Task: estimate the HSE result for Zn4Ge4TeSe3 (P3m1) (remark: doubtful: the cell and its end members may not have kept one structure).
Answer: mixing energy relative to ZnGeTe and ZnGeSe in the P3m1 structure -11.39 meV per atom